DFT results

According to BLYP, monoclinic ZrO<sub>2</sub> (P2<sub>1</sub>/c, monoclinic) (+3% (001) biaxial strain, out-of-plane dimension fixed) (remark: doubtful) has a direction-averaged hole mass m<sub>h</sub> (harmonic mean) of 2.485 m0.